DFT results

Pd3Au4Al4 (space group Immm) by r2SCAN -> abs. cross section per particle volume (small sphere in water, 400–700 nm) 18 μm²/μm³, abs. cross section per particle volume (small sphere in water, 700–1350 nm) 5.2 μm²/μm³
antiperovskite ZnNi3N by r2SCAN -> abs. cross section per particle volume (small sphere in water, 400–700 nm) 16 μm²/μm³, abs. cross section per particle volume (small sphere in water, 700–1350 nm) 9.5 μm²/μm³